Calculated properties

crystal; space group; system; theory; magnetic moment [μB/atom]
BaNiF4; Cmc21; +1.5% strain along [100], no Poisson relaxation; LAK; 0.3
CdNiCl4; C2/m; uniaxial [010] strain of +1.2%; r²SCAN+rVV10; 0.3
MnZn4S5; P3m1; -1.6% (11-20) biaxial strain; PBE; 0.5
MnSe; R-3m; P = 2 GPa; BLYP; 0.0
karelianite (V2O3); -; -; revTPSS; 0.5
CsMnSnF7; Cmcm; -; PBE+U; 0.0
Cs3CoBr5; I4/mcm; -2% biaxial strain in the (001) plane; LDA; 0.3
CrZn2Te3; Imm2; P = 3 GPa; PBEsol; 0.7